TiNbGe (space group I4/mmm), (100) surface, 11.2 Å film / DFT-LDA / workfunction 4.26 eV
ScFeSi(100) (space group P4/nmm), 5.8-Å-thick slab / hybrid DFT (HSE06) / workfunction 4.00 eV